| compound | symmetry | system | functional | shear modulus [GPa] | Young's modulus [GPa] | experimental value |
|---|---|---|---|---|---|---|
| hexagonal Sc3Ni2ZnAl3 | P-6, no. 174 | - | r2SCAN | 49 | 128 | - |
| hexagonal TiCrGe | P-62m, no. 189 | - | r2SCAN | 87 | 211 | - |
| NbPtSi | Pnma | - | r2SCAN | 90 | 239 | - |
| C15 LaPt2 | Fd-3m | - | PBE | 60.1 | 158 | - |
| orthorhombic Ni2ZnB | Cmcm, no. 63 | - | r2SCAN | 68 | 181 | - |
| NaMnP | P4/nmm | - | r2SCAN | 33 | 81 | - |
| monoclinic Cs2Rh2Sn3O10 | C2/m, no. 12 | - | r2SCAN | 54 | 142 | - |
| tetragonal Pd4AuIn6 | P4/mmm, no. 123 | - | PBE | 22.1 | 61 | - |
| orthorhombic Ti2SnSb3 | Cmcm, no. 63 | - | r2SCAN | 48 | 123 | - |
| orthorhombic titanium diboride | Cmmm, no. 65 | - | r2SCAN | 275 | 614 | TiB2 (P6/mmm): shear modulus = 263 GPa, Young's modulus = 551 GPa (298 K) |
| monoclinic RbMn2AlO6 | Cm, no. 8 | - | r2SCAN+rVV10 | 39 | 99 | - |
| rhombohedral Hf2VW3 | R-3m, no. 166 | - | PBE | 81.3 | 216 | - |
| DyB3O6 | P1 | - | r2SCAN+rVV10 | 35 | 89 | - |
| tetragonal Cr2BeB2 | P4/mbm, no. 127 | - | r2SCAN | 212 | 503 | - |
| tetragonal Li4GdCd4 | I4/mmm, no. 139 | - | r2SCAN | 16 | 41 | - |
| tetragonal Na2PtHgBi2 | I-42d, no. 122 | spin-unpolarized | r2SCAN | 16 | 43 | - |